{"compound": "zirconium oxide (ZrO2)", "space_group": "P42/nmc", "system": "Mo_Zr", "method": "r²SCAN with HSE06 band edges", "charge-state transition level (+2/+1) referenced to the VBM [eV]": 2.89, "charge-state transition level (+2/+1) under the CBM [eV]": 2.81, "charge-state transition level (+1/0) referenced to the VBM [eV]": 3.15, "charge-state transition level (+1/0) under the CBM [eV]": 2.55, "charge-state transition level (0/-1) referenced to the VBM [eV]": 5.09, "charge-state transition level (0/-1) under the CBM [eV]": 0.61}
{"compound": "calcium copper nitride (CaCuN)", "space_group": "P42/mmc", "system": "Cu_i", "method": "HSE06", "charge-state transition level (+1/0) referenced to the VBM [eV]": 1.37, "charge-state transition level (+1/0) under the CBM [eV]": 0.01}
{"compound": "gold aluminum selenide (AuAlSe2)", "space_group": "Ibam", "system": "Br_Se, at the allowed chemical potentials that minimize its formation energy", "method": "r²SCAN+rVV10 with HSE06 band edges", "defect formation energy at the valence band maximum (q = +1) [eV]": 1.49, "defect formation energy at the valence band maximum (q = -1) [eV]": 3.05, "defect formation energy at the valence band maximum (q = -2) [eV]": 5.17, "defect formation energy at the valence band maximum (q = -3) [eV]": 7.28}
{"compound": "cation-ordered wurtzite N4WZn3", "system": "N_W", "method": "r²SCAN with HSE06 band edges", "charge-state transition level (+3/+2) referenced to the VBM [eV]": 1.19, "charge-state transition level (+3/+2) under the CBM [eV]": 2.65, "charge-state transition level (+2/-1) referenced to the VBM [eV]": 1.61, "charge-state transition level (+2/-1) under the CBM [eV]": 2.23}
{"compound": "Y-Mg-Cu compound Y2MgCu2", "space_group": "P4/mbm", "system": "(201) slab, top layer Cu, then Y", "method": "r²SCAN", "displacement of surface copper atoms away from the middle of the slab [Å]": -0.22}
{"compound": "bismuth indium molybdenum oxide (Bi3InMo2O12)", "space_group": "C2/c", "system": "Bi_In", "method": "r²SCAN with HSE06 band edges", "remark": "further charges may be stable", "zero-phonon line for electron capture in charge state +2 [eV]": 2.52, "reorganisation energy λ for electron capture by a centre of charge +2 [eV]": 0.98, "mean phonon energy ħω for electron capture at q = +2 [meV]": 67, "lower bound on the Huang–Rhys factor S for electron capture in charge state +2": 14.6, "classical barrier for electron capture by multiphonon emission at a center of charge +2 [eV]": 0.61, "luminescence band maximum for radiative capture of an electron by the defect with charge +2 [eV]": 1.55}
{"compound": "changchengite (BiIrS)", "system": "Br_S", "method": "DD-RSH-CAM", "remark": "further charges may be stable", "charge-state transition level (+1/0) referenced to the VBM [eV]": 1.19, "charge-state transition level (+1/0) under the CBM [eV]": 0.01}
{"compound": "BaO7P2Zn", "space_group": "P-1", "system": "Li_Zn", "method": "r²SCAN with HSE06 band edges", "remark": "further charges may be stable", "charge-state transition level (0/-1) referenced to the VBM [eV]": 1.71, "charge-state transition level (0/-1) under the CBM [eV]": 4.80}